DFT results

Q: What does MACE-MPA-0 (machine-learned potential) give for ScTiIr6B (F-43m)?
A: The bulk elastic modulus is 283 GPa.

Q: What does PBEsol give for Fe (I4/mmm) (shear strain of +2.25% between the [100] and [001] directions)?
A: The average DOS within approximately ±0.4 eV of the Fermi level is 1.290 states/eV per atom and the max. atomic spin moment m_s is 1.513 μ_B.
When unstrained Fe (fcc, Fm-3m) is measured, the ordered moment is 0.7 μB (for Fe, metastable fcc phase).